Computed values

1. CaAg₃Ga (space group I4mm): PBEsol wavenumber of the lowest-lying optical phonon at the Brillouin zone centre (negative if imaginary) 85.71 cm⁻¹
2. LaCdGa₂Al (space group I4̄m2): PBEsol wavenumber of the lowest-lying optical phonon at the Brillouin zone centre (negative if imaginary) 54.56 cm⁻¹, phonon-limited basal-plane resistivity at 300 K 32.66 μΩ·cm, phonon resistivity ρ_ph parallel to c at T = 300 K 24.79 μΩ·cm, EPC constant λ 0.413, mean free path l_e of conduction electrons at 300 K 6.704 nm
3. BeAg₂GeTe₃Se (space group P1), biaxial ε_∥ = +3%, (001) plane: HSE06 wavenumber of the lowest-lying optical phonon at the Brillouin zone centre (negative if imaginary) 29.02 cm⁻¹
4. ZrRhPt (space group P6₃/mmc): HSE12s wavenumber of the lowest-lying optical phonon at the Brillouin zone centre (negative if imaginary) 67.31 cm⁻¹
5. YZn₄Ag (space group F4̄3m): PBEsol wavenumber of the lowest-lying optical phonon at the Brillouin zone centre (negative if imaginary) 68.41 cm⁻¹
6. Ba₂NiSi₃ (space group Pmm2): HSE06 wavenumber of the lowest-lying optical phonon at the Brillouin zone centre (negative if imaginary) 70.77 cm⁻¹
7. Sr₃Fe₂PbO₉ (space group P3̄m1): PET-OMat-S (machine-learned potential) wavenumber of the lowest-lying optical phonon at the Brillouin zone centre (negative if imaginary) -100.8 cm⁻¹
8. TiNiPd2 (space group P4/mmm): r2SCAN wavenumber of the lowest-lying optical phonon at the Brillouin zone centre (negative if imaginary) 129.6 cm⁻¹
9. YSeI (space group Pmmn), -3% biaxial strain in (001), no Poisson relaxation: optB88-vdW wavenumber of the lowest-lying optical phonon at the Brillouin zone centre (negative if imaginary) 40.07 cm⁻¹
10. BaSrMgSb₂ (space group Cmc2₁): r2SCAN wavenumber of the lowest-lying optical phonon at the Brillouin zone centre (negative if imaginary) 55.92 cm⁻¹
11. In₄Bi (space group P3̄m1): MACE-MPA-0 (machine-learned potential) wavenumber of the lowest-lying optical phonon at the Brillouin zone centre (negative if imaginary) 12.61 cm⁻¹
12. Y4In2O (space group I4/mmm): HSE06 wavenumber of the lowest-lying optical phonon at the Brillouin zone centre (negative if imaginary) 31.44 cm⁻¹
13. La₂InGa₃Al₄ (space group Amm2): r2SCAN wavenumber of the lowest-lying optical phonon at the Brillouin zone centre (negative if imaginary) 72.07 cm⁻¹
14. NaHf₂N₃ (space group P3̄m1): BLYP wavenumber of the lowest-lying optical phonon at the Brillouin zone centre (negative if imaginary) 59.40 cm⁻¹
15. CsClF₆ (space group R3̄), biaxial ε_∥ = -1.6%, (0001) plane: r2SCAN+D3(BJ)-ATM wavenumber of the lowest-lying optical phonon at the Brillouin zone centre (negative if imaginary) 71.60 cm⁻¹, mean high-frequency relative permittivity 2.506, directionally averaged long-wavelength refractive index 1.583, birefringence Δn (n_e − n_o) 0.009
16. NiPdAu₂Sn₈ (space group I4/mmm): MACE-MPA-0 (machine-learned potential) wavenumber of the lowest-lying optical phonon at the Brillouin zone centre (negative if imaginary) 46.00 cm⁻¹